Q: What does B3LYP-D4/C-PCM give for the second transition state in the aqueous cleavage of the B-O bond of B(OH)2-OPO(OH)2 (a cluster model of borophosphosilicate glass) by HF2⁻ (3 further explicit waters, etchant at 1 mol/L, associative path; at this point: B-O breaks)?
A: The B-O distance (bond to the leaving group) is 2.104 Å and the magnitude of the imaginary frequency is 129 cm-1.

Task: estimate the HSE06 + transition-state theory with r2SCAN prefactors result for an O vacancy in amorphous In-Ga-Zn oxide (In:Ga:Zn = 1:1:2) (162-atom sample no. 7) (remark: a learned potential made the glass; not checked against measurements; corrected for the glass's own relaxation).
Answer: activation energy of the defect's diffusivity (charge +2, 100 to 400 °C) 1.46 eV and log10 of the diffusivity's Arrhenius prefactor in cm²/s (charge +2, 100 to 400 °C) -1.5

Q: What does harmonic transition-state theory on rev-vdW-DF2 give for breaking of the H–Si bond of surface-bound SiH, giving H* and Si*, on Rh(211) predosed to 20.6 Si per nm² (1.07 nm² cell) (remark: this method missed its lab check on clean surfaces' barriers; the surface itself rearranges; the layer rearranges into a lower form than its reference; an adsorbed state may be short-lived; the layer has a lower arrangement that the search missed; the barrier may be too high, as the path starts above the reactants' lowest state; counts from the reactant's rearranged layer; the top may be too high, as its layer is in a higher form than the reactant's; a lower path, on which other bonds change too, may exist)?
A: The log10 of the backward rate constant in s⁻¹ (300 °C, per site at unit coverages) is 3.8.

Q: What does scalar-relativistic r2SCAN give for the isolated neutral Y–Cd diatomic system (lowest electronic state found, relative to the separate atoms) (remark: not checked against measurements)?
A: The interaction energy (1.3 Å apart) is 62.20 eV, the interaction energy (1.4 Å apart) is 42.59 eV, the interaction energy (1.5 Å apart) is 29.51 eV, the interaction energy (1.6 Å apart) is 20.58 eV, the interaction energy (1.8 Å apart) is 10.09 eV and the interaction energy (2 Å apart) is 4.892 eV.